Computed values

We ran rev-vdW-DF2 on PbLi4P2 (Cmmm) and found that its average DOS within approximately ±0.2 eV of the Fermi level is 0.386 states/eV per atom.
We ran BLYP on PdPt3In4 (Im-3m) (+0.75% uniaxial strain along [110]) and found that its average DOS within approximately ±0.2 eV of the Fermi level is 0.370 states/eV per atom.